Computed values

compound, symmetry, case, functional, result
tetragonal Sr3In2O6, No. 139, biaxially strained by +1.5% in the (001) plane, r²SCAN, average electron effective mass 0.32 m₀
MoCoIrGe, F-43m, -, rSCAN, density of states within about 0.2 eV of the Fermi energy 0.446 states/eV per atom; mean Fermi velocity ⟨vF⟩ 3.228 10⁵ m/s